[GGA-PBEsol] Nb3S4 (P63/m): bulk modulus = 103 GPa